Formula & Space group & Theory & 2p-projected electron count per O site in the occupied bands & Occupied O 2p band centre relative to EF [eV] \\
\hline
Ca2Sc2Sb2O & I4/mmm & DFT-r2SCAN & 5.1 & -6.31 \\